According to r²SCAN molecular dynamics, one impact of a neutral 25 eV H atom on reconstructed β-Si$_{3}$N$_{4}$(0001) without any termination (incidence: normal, impact parameters: 1.78 Å (N, 0.8 Å deep) and 0.46 Å (Si, 1.9 Å deep), slab temperature: 0 K, depth origin: topmost host atom, positive downward) (remark: one trajectory, not a mean) has a kinetic energy of the substrate at t = 5.2 fs of 1.15 eV, a kinetic energy of the substrate at t = 6.2 fs of 1.46 eV, a kinetic energy of the substrate at t = 10.2 fs of 1.22 eV, a kinetic energy of the substrate at t = 15.2 fs of 0.86 eV, a kinetic energy of the substrate at t = 20 fs of 0.76 eV and a kinetic energy of the substrate at t = 23.8 fs of 0.71 eV.

At the r²SCAN molecular dynamics level, one impact of a neutral 25 eV Ar atom on bare monoclinic HfO2(-111) (incident at 55° from the normal, on a line that passes 1.80 Å from Hf 1.2 Å below the top and 1.58 Å from O 0.4 Å below the top, slab at 0 K, depths below the host's highest atom, negative above it) (remark: one trajectory, not a mean) shows a kinetic energy of the substrate at t = 36.8 fs of 0.30 eV, a kinetic energy of the substrate at t = 43.3 fs of 1.11 eV, a kinetic energy of the substrate at t = 63.8 fs of 5.36 eV, a kinetic energy of the substrate at t = 89.1 fs of 6.72 eV, a kinetic energy of the substrate at t = 112.7 fs of 5.75 eV and a kinetic energy of the substrate at t = 147 fs of 6.74 eV.

At the r²SCAN molecular dynamics level, one impact of a neutral 25 eV H atom on single-layer WSe$_{2}$ (at normal incidence, aiming point 0.1 Å from the highest-lying W atom, impact line 1.84 Å from a top Se and 1.87 Å from another top Se, slab temperature 0 K, depths taken below the host's highest atom, negative above it) (remark: one trajectory, not a mean) shows a kinetic energy of the substrate at t = 51.7 fs of 0.25 eV.

According to r²SCAN molecular dynamics, one impact of a neutral 50 eV Ar atom on H-terminated Si(111) with 5.2 H per nm² replaced by Cl (θ = 0°, impact point 0.1 Å from the uppermost Si atom, impact parameter 0.10 Å to an H at +1.5 Å and 0.10 Å to an Si at 0 Å relative to the top, T$_{s}$ = 0 K, depth positive below the highest host atom, negative above) (remark: one trajectory, not a mean) has a kinetic energy of the substrate at t = 23.6 fs of 18.88 eV, a kinetic energy of the substrate at t = 31 fs of 29.97 eV, a kinetic energy of the substrate at t = 148.6 fs of 4.39 eV, a kinetic energy of the substrate at t = 249.8 fs of 3.03 eV, a kinetic energy of the substrate at t = 311.4 fs of 2.76 eV and a kinetic energy of the substrate at t = 390.6 fs of 2.54 eV.

At the r²SCAN molecular dynamics level, one impact of a neutral 50 eV Ar atom on W(110) without adsorbates (55° off-normal incidence, aimed along a line 1.26 Å from one top-layer W atom and 1.01 Å from another, substrate temperature 0 K, depths relative to the highest substrate atom, negative above it) (remark: one trajectory, not a mean) shows a kinetic energy of the substrate at t = 0.8 fs of 0.00 eV, a kinetic energy of the substrate at t = 5 fs of 0.00 eV, a kinetic energy of the substrate at t = 9.2 fs of 0.00 eV, a kinetic energy of the substrate at t = 13.4 fs of 0.00 eV, a kinetic energy of the substrate at t = 17.6 fs of 0.00 eV and a kinetic energy of the substrate at t = 21.8 fs of 0.00 eV.

According to r²SCAN molecular dynamics, one impact of a neutral 25 eV Ar atom on α-quartz SiO$_{2}$(0001), 9.7 geminal silanols/nm², after OH → F exchange of 9.7 per nm² (normal incidence, b(F) = 1.19 Å and b(Si) = 1.39 Å, with F 1.3 Å above the top and Si at it, T$_{s}$ = 0 K, depth counted from the highest atom of the host, positive below) (remark: one trajectory, not a mean) has a kinetic energy of the substrate at t = 1.2 fs of 0.00 eV, a kinetic energy of the substrate at t = 7.1 fs of 0.00 eV, a kinetic energy of the substrate at t = 13.1 fs of 0.04 eV, a kinetic energy of the substrate at t = 19.3 fs of 1.18 eV, a kinetic energy of the substrate at t = 20.7 fs of 1.95 eV and a kinetic energy of the substrate at t = 26.5 fs of 6.06 eV.

According to r²SCAN molecular dynamics, one impact of a neutral 35 eV Ar atom on bare MgO(100) surface (θ = 0°, impact point 0.1 Å from the topmost atom, O, trajectory 0.09 Å from top-level O and 0.10 Å from Mg lying 2.1 Å beneath the top, T = 0 K, depth measured downward from the host's top atom, negative above it) (remark: the total energy wasn't well conserved; one trajectory, not a mean) has a kinetic energy of the substrate at t = 48.2 fs of 15.34 eV, a kinetic energy of the substrate at t = 78.8 fs of 12.31 eV, a kinetic energy of the substrate at t = 99.1 fs of 12.18 eV, a kinetic energy of the substrate at t = 116.6 fs of 14.58 eV, a kinetic energy of the substrate at t = 142.9 fs of 14.24 eV and a kinetic energy of the substrate at t = 155.7 fs of 10.75 eV.

According to r²SCAN molecular dynamics, one impact of a neutral 75 eV Ar atom on bare Ru(0001) (incident along the normal, on a line that passes 0.77 Å from Ru at the top and 1.30 Å from Ru 2.0 Å below the top, slab at 0 K, depths below the host's highest atom, negative above it) (remark: one trajectory, not a mean) has a kinetic energy of the substrate at t = 0.7 fs of 0.00 eV, a kinetic energy of the substrate at t = 4.1 fs of 0.00 eV, a kinetic energy of the substrate at t = 7.5 fs of 0.00 eV, a kinetic energy of the substrate at t = 10.9 fs of 0.00 eV, a kinetic energy of the substrate at t = 14.5 fs of 0.15 eV and a kinetic energy of the substrate at t = 17.7 fs of 5.21 eV.

At the r²SCAN molecular dynamics level, one impact of a neutral 35 eV Ar atom on bare TiN(100) (incident along the normal, aimed at a point 0.1 Å from the highest Ti atom, on a line that passes 0.10 Å from Ti 0.2 Å below the top and 0.10 Å from N 2.2 Å below the top, slab at 0 K, depths below the host's highest atom, negative above it) (remark: one trajectory, not a mean) shows a kinetic energy of the substrate at t = 160.6 fs of 12.00 eV and a kinetic energy of the substrate at t = 454.2 fs of 5.94 eV.